Simulation summary

crystal & system & theory & remark & energy of the transition state relative to the gas-phase reactant [eV] \\
\hline
reaction (CH3)2NNH2* → N(CH3)2* + NH2* on Ru(0001) precovered with 1.3 cod per nm² & 1.59 nm² cell, cod: 1,5-cyclooctadiene & r2SCAN+rVV10//rev-vdW-DF2 & the same calculation in rev-vdW-DF2 missed its lab check on clean surfaces' barriers; any barrier to entering the layer is left out & -1.25 \\
N₂H₄(ads) → NH₂NH(ads) + H(ads) on Rh(111) at a PF₃ precoverage of 3.0 nm⁻² & 1.01 nm² of surface per periodic cell & r2SCAN+rVV10//rev-vdW-DF2 & the same calculation in rev-vdW-DF2 missed its lab check on clean surfaces' barriers; any barrier to entering the layer is left out; the slab's lower magnetic state isn't used & -1.01 \\
MoF₆(ads) → MoF₅(ads) + F(ads) on Mo(110) at a CO precoverage of 10.7 nm⁻² & 1.12 nm² of surface per periodic cell & RPBE//rev-vdW-DF2 & any barrier to entering the layer is left out & 2.43 \\